DFT results

Formula & Symmetry & Theory & Atomic volume [A^3/atom] \\
\hline
CdGeK2SSe3 & Cm & HSE & 28 \\